Simulation summary

crystal & case & theory & remark & isotropic part of the fluorine-19 hyperfine coupling [MHz] & axial component b of the fluorine-19 hyperfine interaction (A∥ = a_iso + 2b) [MHz] \\
\hline
ferroelectric orthorhombic HfO2 & N_O-F_O associate, charge +1, spin 1/2, on the O site with 3 Hf at a mean 2.10 Å and the O site with 3 Hf at a mean 2.10 Å, about C1 symmetry, nucleus: F with 3 Hf at 2.13 to 2.34 Å, part of the defect, 2.86 Å from the atom with the most spin & r²SCAN on HSE06 geometries & the electron may be partly the host's own; in a test radical the isotropic part was over 25% off the all-electron value & -8.97 & 1.56 \\